First-principles data

Task: estimate the a search for surface states (r2SCAN) result for Pt2BaS3 (space group P41212, tetragonal) (face: (0 0 1)).
Answer: calculated energy range of the band gap covered by surface states 1.25 eV

Task: estimate the a search for surface states (r2SCAN) result for rhombohedral Al4C3 (space group R-3m) (face: (1 1 0)).
Answer: calculated energy range of the band gap covered by surface states 0.45 eV, calculated extent of occupied surface states into the band gap 0.00 eV and calculated intrusion of empty surface bands into the bulk gap 0.45 eV

Task: estimate the a search for surface states (r2SCAN) result for CuGeAsS (space group Pmn21, orthorhombic).
Answer: calculated energy range of the band gap covered by surface states 0.00 eV, calculated extent of occupied surface states into the band gap 0.00 eV and calculated intrusion of empty surface bands into the bulk gap 0.00 eV

Task: estimate the a search for surface states (r2SCAN) result for perovskite LuLaO3 (face: (1 2 1)).
Answer: calculated energy range of the band gap covered by surface states 0.68 eV, calculated extent of occupied surface states into the band gap 0.13 eV and calculated intrusion of empty surface bands into the bulk gap 0.55 eV

Q: What does a search for surface states (r2SCAN) give for Cu2BeGeTe4 (space group I-4) (face: (1 0 2)) (remark: a narrow gap among heavy atoms, without spin-orbit coupling)?
A: The calculated energy range of the band gap covered by surface states is 0.27 eV.

Q: What does a search for surface states (r2SCAN+rVV10) give for MgAg2SiS4 (space group Pc, monoclinic) (remark: may differ on a face or cut of like energy)?
A: The calculated energy range of the band gap covered by surface states is 0.21 eV, the calculated extent of occupied surface states into the band gap is 0.21 eV and the calculated intrusion of empty surface bands into the bulk gap is 0.00 eV.

Q: What does a search for surface states (r2SCAN) give for TaHoO4 (space group P2/c, monoclinic) (face: (0 1 0), atoms: as cut) (remark: 4f levels left out)?
A: The calculated energy range of the band gap covered by surface states is 0.41 eV, the calculated extent of occupied surface states into the band gap is 0.41 eV and the calculated intrusion of empty surface bands into the bulk gap is 0.00 eV.

Q: What does a search for surface states (r2SCAN+rVV10) give for HgAg2GeTe3S (space group P1, triclinic) (remark: may differ on a face or cut of like energy; a learned potential puts a cut that couldn't be used 0.08 J/m² lower)?
A: The calculated energy range of the band gap covered by surface states is 0.37 eV, the calculated extent of occupied surface states into the band gap is 0.37 eV and the calculated intrusion of empty surface bands into the bulk gap is 0.00 eV.